Simulation summary

Compound & Space group & System & Functional & Remark & Total magnetic moment per cell [μB] & Maximum local spin moment [μB] \\
\hline
ordered Cd$_{0.25}$Zn$_{0.75}$O & Amm2 & Cu-on-Zn substitution (site 2 of 2), 16.7% Cu & LAK & - & 1 & 0.698 \\
ordered Sn$_{0.75}$Ge$_{0.25}$O$_2$ & Immm & Ga-on-Sn substitution (site 2 of 2), 1 in 6 & DFT-PBEsol & doubtful & 0.167 & 0.020 \\